First-principles data

Task: estimate the r2SCAN + Landauer transport result for the 95° asymmetrical (-1 -1 0)/(-1 0 1) grain boundary of TiSi (FeB structure) (remark: this method missed its lab check on pure metals' clean boundaries; may depend on the cell's size; may not be converged).
Answer: specific resistance 5.84 fΩ m², mean electron reflectivity seen from the (-1 -1 0) grain 59.2 %, mean electron reflectivity seen from the (-1 0 1) grain 57.8 % and areal Landauer conductance 0.1002 ×10¹⁵ S/m²